DFT results

We ran HSE06 hybrid DFT on Li5CrBr8 (Cmmm) and found that its theoretical minimum direct band gap is 3.35 eV.